rVV10 run on CdGe2O5 (P-1), (100) surface, 9.7 Å film finished: E_vac − E_CBM = 5.29 eV
r²SCAN run on Hg3Zn5SSe7 (Pm), neutral Li interstitial, 32-atom cell finished: displacement d_max of the most displaced host atom = 0.199 Å
HSE run on Sr4PSbCl2 (P2/m, no. 10) finished: average distance from Cl to its 6 nearest neighbors = 3.310 Å
GGA-PBEsol run on Pd3La2Ca (P4/mmm, no. 123), Sr-for-La substitution, 1 of 8 replaced finished: substitutional energy = 0.25 eV
GGA-PBEsol run on InAuPd (R-3m, no. 166) finished: density of states within about 0.2 eV of the Fermi energy = 0.410 states/eV per atom
r²SCAN run on Sb3Te2 (11-20) (R-3m, no. 166), t_film = 10.5 Å finished: mean nearest-neighbour (NN) spacing = 2.884 Å, vertical distance between the film's topmost and bottommost nuclei = 8.422 Å, closest atom–atom distance = 2.752 Å
HSE run on ordered Cs1.5Rb1.5Bi (P3m1, no. 156) (remark: doubtful) finished: calculated minimum vertical band gap = 0.546 eV
MACE-MPA-0 (machine-learned potential) run on Al3NiCo2 (P3m1, no. 156), neutral Co-on-Ni antisite defect, 54-atom supercell, referenced to the pure elements finished: formation energy = 0.22 eV
r²SCAN run on CuIr2Zr2Hf (C2/m, no. 12) finished: formation enthalpy = -0.73 eV per atom
PBEsol+SOC run on 2H-SnS2, Ru-for-Sn substitution, 1 of 9 replaced finished: calculated maximum gap around the Fermi energy = 1.001 eV, calculated HOMO-LUMO energy gap ΔE_HL = 0.000 eV [observed: undoped SnS2 (P-3m1): band gap 2.2 eV (298 K, direct)]
rVV10 run on Sn2VS2Se4 (Cm, no. 8), sheet, 1L finished: calculated energy band gap = 0.00 eV
GGA-PBEsol run on Fe4CoAl5 (P4/mmm), neutral Al vacancy (site 2 of 3), 40-atom cell (remark: doubtful) finished: density of states within about 0.4 eV of the Fermi energy = 1.007 states/eV per atom
r2SCAN+SOC run on ordered La2Br2.5Cl0.5 (C2/m, no. 12), neutral Br-site vacancy (site 2 of 3), supercell of 30 atoms finished: density of states within about 0.4 eV of the Fermi energy = 0.530 states/eV per atom
rVV10 run on P (Amm2, no. 38), neutral single vacancy (site 3 of 4), 24-atom supercell, referenced to the pure elements finished: formation energy = 1.73 eV
PET-OMat-S (machine-learned potential) run on SnSi13 (Imm2, no. 44), neutral Sn self-interstitial, 28-atom host supercell, Si-rich regime finished: formation energy = 2.94 eV
HSE run on Cu2Ge (001) (P4/nmm, no. 129), t_film = 11.9 Å (remark: doubtful: it includes the strain energy of another functional's geometry) finished: E_surf = 0.83 J m⁻²
LAK run on In2GaPBi2 (F222, no. 22) finished: density of states within about 0.4 eV of the Fermi energy = 0.073 states/eV per atom
r²SCAN run on Nb3S (C2, no. 5), Ta-for-Nb substitution (4-fold site), 1 of 24 replaced finished: cell parameter a = 11.43 Å, b = 10.34 Å, c-axis lattice parameter = 4.872 Å, average bond length at the dopant site (4 nearest neighbors) = 2.587 Å, relative variation of the volume per atom = -0.067 %
optPBE-vdW run on C15 TaV2 (Fd-3m), Mn substituting for Ta, 1 in 8 finished: substitutional energy = 0.80 eV
GGA-PBEsol run on GaZnIr2 (110) (P4/mmm, no. 123), t_film = 6.4 Å finished: density of states within about 0.2 eV of the Fermi energy = 0.739 states/eV per atom
HISS run on Ta4CoSi (P4/mcc), (101) surface, 7.7 Å film finished: electron work function = 4.33 eV
rev-vdW-DF2 run on InGa3Se3S (Pm), sheet, 1 layer finished: formation enthalpy = -0.51 eV per atom
r²SCAN run on Al2Mo3Ti3 (10-10) (R32, no. 155), t_film = 6.1 Å finished: mean nearest-neighbour (NN) spacing = 2.553 Å, vertical distance between the film's topmost and bottommost nuclei = 4.845 Å, closest atom–atom distance = 2.418 Å
HSE run on InZnSc6 (P4/mmm, no. 123), neutral B interstitial, supercell of 32 atoms (remark: doubtful: the cell, or its vacuum, may be too small for this result) finished: density of states within about 0.4 eV of the Fermi energy = 0.763 states/eV per atom